IrCl(CO)₃(ads) on B-precovered Ir(111) with an B areal density of 21.3 × 10^14 cm⁻², simulation cell of 1.03 nm² in the surface plane by RPBE//rev-vdW-DF2 (remark: the same calculation in rev-vdW-DF2 missed its lab check on clean surfaces; the surface itself rearranges; an adsorbed state may be short-lived; it may split as it lands; the search may have missed a lower arrangement of the layer) -> change in adsorption energy from the clean surface (positive if weaker) 0.88 eV
Ru(cymene)(chd) adsorbed on Ru(0001) precovered with 7.5 O per nm², 1.59 nm² cell, chd: 1,3-cyclohexadiene, cymene: p-cymene by r²SCAN+rVV10//rev-vdW-DF2 (remark: the same calculation in rev-vdW-DF2 missed its lab check on clean surfaces; includes a transfer of charge that depends on the cell, and is probably overstated; it binds differently on the clean surface) -> change in adsorption energy from the clean surface (positive if weaker) 0.83 eV
MoCl₄ on Si-terminated Mo₃Si(110) with 7.4 Cl atoms per nm² preadsorbed, simulation cell of 1.35 nm² in the surface plane by RPBE//rev-vdW-DF2 (remark: the same calculation in rev-vdW-DF2 missed its lab check on clean surfaces; the layer rearranges into a higher form than its reference, and a lower one may exist; it may split as it lands) -> change in adsorption energy from the clean surface (positive if weaker) 3.67 eV
HI adsorbed on Rh(111) precovered with 1.9 acac per nm², 1.57 nm² cell, acac: acetylacetonate by optB88-vdW//rev-vdW-DF2 (remark: the same calculation in rev-vdW-DF2 missed its lab check on clean surfaces; an adsorbed state may be short-lived; the clean surface's cell may differ in width) -> change in adsorption energy from the clean surface (positive if weaker) 0.07 eV
(CH3)3CNH2 adsorbed on Mo(110) precovered with 1.1 PhMe per nm², 1.75 nm² cell by rev-vdW-DF2 (remark: this method missed its lab check on clean surfaces; the clean surface's cell may differ in width) -> change in adsorption energy from the clean surface (positive if weaker) 0.14 eV
SiH₂I₂ on the Co/Si-terminated (100) surface of CoSi at an initial CO coverage of 3.4 nm⁻², simulation cell of 1.17 nm² in the surface plane by r²SCAN+rVV10//rev-vdW-DF2 (remark: the same calculation in rev-vdW-DF2 missed its lab check on clean surfaces; an adsorbed state may be short-lived; an adsorbate has partly split; it may split as it lands; the slab's lower magnetic state isn't used) -> change in adsorption energy from the clean surface (positive if weaker) 0.13 eV
AlH(CH3)2 adsorbed on Al/Sc-terminated Al3Sc(111) precovered with 4.3 N(CH3)2 per nm², 1.16 nm² cell by RPBE//rev-vdW-DF2 (remark: the same calculation in rev-vdW-DF2 missed its lab check on clean surfaces; an adsorbed state may be short-lived; it binds differently on the clean surface) -> change in adsorption energy from the clean surface (positive if weaker) 0.48 eV